Simulation summary

- amorphous SiO$_2$ with 4.1 OH/nm², reaction O-H* + HfCp2Cl2 → O-Hf(C5H5)Cl2* + CpH (HfCp2Cl2 = dichlorobis(cyclopentadienyl)hafnium) at a full inhibitor layer of (dimethylamino)trimethylsilane (bound by SiMe3(NMe2) + H* → SiC3H9* + C2H7N; 2.8 per nm²), less one molecule per cell,, cell footprint 1.45 nm², gas pressure set to 10 Pa: transition-state theory on ωB97M-V//r2SCAN+rVV10 (remark: not checked against measurements; one patch of a glass that a learned potential made; the slab has a lower form; with estimated vibrations) decadic logarithm of the rate coefficient in s⁻¹ for reaction out of the adsorbed state at 250 °C -9.3